bare β-Si3N4(10-10), recoil ejection of N from the surface, outward normal impulse on the nitrogen atom, bound to the surface via 3 silicon neighbors and recessed 0.02 Å from the highest atom, 1.32 nm² simulation cell at 0 K | r2SCAN+rVV10 on r2SCAN geometries (remark: not checked against measurements) | single-point removal energy of neutral N with no geometry optimization 9.92 eV
reconstructed bare monoclinic HfO2(001) with O then replaced by 2 F at 2.8 per nm², recoil ejection of Hf from the surface, Hf pushed directly away from the surface along its normal, 4 Hf-O and 2 Hf-F bonds holding it, 1.21 Å beneath the uppermost atom, 1.06 nm² cell at 0 K | r2SCAN meta-GGA (remark: not checked against measurements) | single-point removal energy of neutral Hf with no geometry optimization 25.53 eV